DFT results

We ran PBEsol on Ni8FeCr in P4/n (2 + 2 superlattice) (remark: doubtful) and found that its volume is 10 Å^3/atom.
When Sr2MnZnO2SeS in P3m1 (2 + 2 superlattice) is calculated with N12-SX (remark: doubtful: the result may have an error that comes from the set-up or the analysis), the strong optical absorption onset E_onset at 10 μm⁻¹ is 4.370 eV.
When GeHfO3 in R3m is calculated with r2SCAN, the volume is 14 Å^3/atom.
When argentic fluoride (AgF2) in Immm is calculated with SCAN+rVV10, the DOS within ~0.4 eV of E_F is 0.551 states/eV per atom.
We ran r2SCAN on SnSi3 in I-42d and found that its calculated electronic band gap is 0.7 eV.
When HfZr2GeO8 in P-1 (2 + 2 superlattice) is calculated with DD-RSH-CAM, the median optical excitation energy is 11.68 eV.
When B2 MnNi is calculated with r2SCAN-L, the magnetization M is 2.2 μB/atom.
We ran SevenNet-0 (machine-learned potential) on Ni3HgAl2 in P4/mmm and found that its volume is 13 Å^3/atom.
When BiCsTe2 in R3m is calculated with r2SCAN, the ΔE_f is -0.7 eV atom⁻¹.
We ran PBEsol on VTaBi2O8 in I-4m2 (1 + 1 superlattice) and found that its calculated electronic band gap is 2.8 eV.
We ran MACE-MPA-0 (machine-learned potential) on MgBaO4 in C2 and found that its volume is 14 Å^3/atom.
When Y6Ru4ZnCd in P4/mmm (2 + 2 superlattice) is calculated with r2SCAN, the volume is 21 Å^3/atom.
When PbPdS in Pca2_1 is calculated with MS2, the DOS within ~0.4 eV of E_F is 0.254 states/eV per atom.
We ran PBEsol on Fe2NbMg in Fm-3m and found that its ΔE_f is 0.1 eV atom⁻¹.
When MnLi2Cl4 in Cmmm is calculated with SevenNet-l3i5 (machine-learned potential), the Hill-averaged shear modulus G_H is 13.78 GPa, the Hill Young's modulus E_H is 34.48 GPa, the frequency of the highest optical mode at Γ in the computed cell is 319.4 cm^-1, the Poisson's ratio from the Hill-averaged bulk and shear moduli is 0.251, the polycrystalline P-wave velocity is 4.100 km s⁻¹ and the transverse elastic wave velocity in the polycrystal is 2.364 km s⁻¹.
We ran PBEsol on ordered RhAl0.5Ga0.5 in Fm-3m (1 + 1 superlattice) and found that its volume is 13 Å^3/atom.
We ran PBEsol on Ba2Sr2Hg3Ga in Pmm2 (1 + 1 superlattice) and found that its volume is 33 Å^3/atom.
When Sn2CaSe3 in P-3m1 is calculated with HLE17, the hole eff. mass (directional harmonic avg.) is 0.248 m₀.
We ran MACE-MPA-0 (machine-learned potential) on GaLaTe2 in Pmn2_1 and found that its volume is 30 Å^3/atom.
When CoSmGe in P4/nmm is calculated with N12, the magnetization M is 2.0 μB/atom.
When BiHg2SbAs2 in Pm (1 + 1 superlattice) is calculated with PET-OMAD-S (machine-learned potential), the ΔE_f is 0.1 eV atom⁻¹.
When ordered Mg0.5Zn0.5Se in Cmmm (1 + 1 superlattice) is calculated with r2SCAN, the calculated electronic band gap is 2.4 eV.
When Al2CuLiSe2S2 in C2 (1 + 1 superlattice) is calculated with PET-OMat-S (machine-learned potential), the incompressibility is 56 GPa.
When IrFe3 in P6_3/mmc is calculated with r2SCAN, the volume is 11 Å^3/atom.